Computed values

At the DFT-LDA level, Ag3Au3H4F2 [Cm] shows a cell volume per atom of 13 Å3/atom.

According to PET-OMAD-S (machine-learned potential), TiAl [P63/mmc] has a cell volume per atom of 16 Å3/atom.